Calculated properties

a Si dangling bond (backed by two Ge and one O) near the interface of HfO2/SiO2 on Si0.75Ge0.25(001) strained to Si (0.4 Å into the Si0.75Ge0.25 from interface 4, the lower (001) face of Si0.75Ge0.25 against SiO2, total charge 0, reaction: Si-H + NH3 → Si-NH2 + H2) was studied in r²SCAN (remark: one path at one site in one model; not checked against measurements), where its IS energy vs. isolated neutral passivated site + NH3(g) equals -1.51 eV and its energy at the top of the reaction barrier, taking the isolated uncharged passivated site plus NH3 in vacuum as zero equals 1.24 eV.
N_2O≡Si dangling bond near the Si(001)/Si4O5N2 interface (1.9 Å into the amorphous Si4O5N2 from interface 1, total charge 0, reaction: Si-H + NH3 → Si-NH2 + H2) was studied in r²SCAN (remark: one path at one site in one model; an end point may not be fully relaxed; the path dips below its start; not checked against measurements), where its IS energy vs. isolated neutral passivated site + NH3(g) equals -0.24 eV.